First-principles data

Crystal; System; Method; Remark; Result
Si substituting for Al at the coincidence interface of NiAl(110) with two sheets of graphene; most stable site, one solute atom per 1.04 nm², matched at 9:20 surface cells, rotated by 30°, graphene strained by 0.8% and -1.2%; r²SCAN+rVV10; an idealized interface, with no sites tried inside the graphene; "d_min(Si-Ni) at the Si solute 2.38 Å; d_min(Si-Al) at the Si solute 2.86 Å; QTAIM charge of the Si solute 0.03 e; Voronoi volume of the Si solute 15.3 Å3"
Si substituting for Al at the Σ9 (221)[1-10] symmetric tilt grain boundary in CsCl-type NiAl; most stable site, one solute atom per 0.74 nm²; r2SCAN meta-GGA; -; "d_min(Si-Ni) at the Si solute 2.26 Å; d_min(Si-Al) at the Si solute 2.60 Å; QTAIM charge of the Si solute -0.09 e; Voronoi volume of the Si solute 12.2 Å3"
Si substituting for Al at the NiAl(110)/Ta-terminated WC-type TaN(0001) coincidence interface; most stable site, solute coverage 1 atom per 1.51 nm², 13:20 coincidence cell, 16.1° rotation, TaN strained 1.5% and -0.6%; r2SCAN meta-GGA; an idealized interface, with no sites tried inside the TaN; "d_min(Si-Ni) at the Si solute 2.25 Å; d_min(Si-Ta) at the Si solute 2.57 Å; d_min(Si-Al) at the Si solute 2.67 Å; QTAIM charge of the Si solute 0.01 e; Voronoi volume of the Si solute 10.8 Å3"